{"formula": "tetragonal BiSnAu₂Ba", "sg": "I4̄m2", "xc": "r2SCAN+rVV10", "resistivity times mean free path along worst axis [×10⁻¹⁶ Ω m²]": 32.9}
{"formula": "orthorhombic CrBeRbS₃", "sg": "Cmcm", "xc": "r2SCAN meta-GGA", "energy of formation [eV per atom]": -1.2}
{"formula": "Zr2RhIn", "sg": "P4/mmm", "xc": "r2SCAN meta-GGA", "electrons per atom (filled shells, Zr 4d)": 3.0, "band centre from the Fermi level (filled shells, Zr 4d) [eV]": -2.06, "electrons per atom (filled shells, Rh 4d)": 8.2, "band centre from the Fermi level (filled shells, Rh 4d) [eV]": -3.05, "electrons per atom (filled shells, In 5s)": 1.1, "band centre from the Fermi level (filled shells, In 5s) [eV]": -5.97}
{"formula": "C24H44N2O4", "sg": "P-1", "xc": "r2SCAN+rVV10", "electrons per atom (filled shells, C 2p)": 3.0, "band centre from the valence band top (filled shells, C 2p) [eV]": -3.73, "electrons per atom (filled shells, H 1s)": 0.7, "band centre from the valence band top (filled shells, H 1s) [eV]": -4.05, "electrons per atom (filled shells, O 2p)": 4.7, "band centre from the valence band top (filled shells, O 2p) [eV]": -3.03}
{"formula": "orthorhombic NdC₆N₉", "sg": "Cmcm", "xc": "r2SCAN meta-GGA", "electron density of states mass [m_e]": 2.0, "effective density of conduction states at 300 K [per cm³]": 7.1e+19, "distance to the next conduction band [eV]": 0.45, "hole mass [m_e]": 8.8, "hole density of states mass [m_e]": 9.8, "effective density of valence states at 300 K [per cm³]": 7.7e+20}
{"formula": "tetragonal CuCoLa₂N", "sg": "P4/mmm", "xc": "r2SCAN meta-GGA", "quadrupole coupling size (Co) [MHz]": 76.8, "highest NQR line (Co) [MHz]": 16.4, "field gradient Vzz (Cu) [×10²¹ V/m²]": -0.67, "field gradient's asymmetry (Cu)": 0.95, "quadrupole coupling size (Cu) [MHz]": 3.54, "highest NQR line (Cu) [MHz]": 2.02}
{"formula": "orthorhombic K₂BC₃N₃", "sg": "Fdd2", "xc": "r2SCAN meta-GGA", "quadrupole coupling size (B) [MHz]": 0.828, "highest NQR line (B) [MHz]": 0.414}
{"formula": "orthorhombic Ir₃Rh₂V₃", "sg": "Immm", "xc": "r2SCAN meta-GGA", "site moments (Rh) [μB]": -0.04}
{"formula": "rhombohedral Pu₇AsCl₁₂", "sg": "R3̄", "xc": "r2SCAN+U", "states at the Fermi level [per eV per atom]": 0.37}
{"formula": "rhombohedral SrFe₃C₄O₁₂", "sg": "R3", "xc": "r2SCAN+U shifted to the HSE06 gap", "onset of direct absorption at 1 per μm [eV]": 3.87, "calculated onset above band gap [eV]": 0.08, "onset of direct absorption at 10 per μm [eV]": 6.24, "direct absorption at 589 nm [per μm]": 0.00, "efficiency of an ideal solar cell 0.5 μm thick by direct absorption [%]": 0.1}
{"formula": "rhombohedral tantalum disulphide", "sg": "R3̄m", "xc": "r2SCAN+rVV10", "states at the Fermi level per eV per atom of its element (Ta 5d)": 1.02, "states at the Fermi level per eV per atom of its element (S 3p)": 0.18}
{"formula": "hexagonal PuHBr₂", "sg": "P6₃/mmc", "xc": "r2SCAN+rVV10", "hole mass (in the ab plane) [m_e]": 18}
{"formula": "MgHfIrZn", "sg": "F-43m", "xc": "r2SCAN meta-GGA", "unscreened plasma energy of free electrons [eV]": 4.82, "lowest plasmon [eV]": 14.06, "sunlight absorbed by an opaque piece [%]": 47, "daylight through a 10 nm film [%]": 40, "mean interband ε2 from 800 to 2500 nm": 23}
{"formula": "rhombohedral In₂CoGeO₆", "sg": "R3", "xc": "r2SCAN+U", "elastic constant (C15) [GPa]": 3.3}
{"formula": "hexagonal Ga₃Pt₂RuSc₃", "sg": "P6̄2m", "xc": "r2SCAN meta-GGA", "energy of formation [eV per atom]": -1.0}
{"formula": "U2Co2Al", "sg": "P4/mbm", "xc": "r2SCAN meta-GGA", "unscreened plasma energy of free electrons [eV]": 2.64, "least unscreened plasma energy over polarisations [eV]": 2.39, "lowest plasmon [eV]": 16.00, "plasmonic quality −ε1/ε2 at 633 nm": 0.03, "sunlight absorbed by an opaque piece [%]": 37, "daylight through a 10 nm film [%]": 15}